Computed values

r2SCAN gives LaB2N3 (No. 36) a static dielectric constant of 16.2.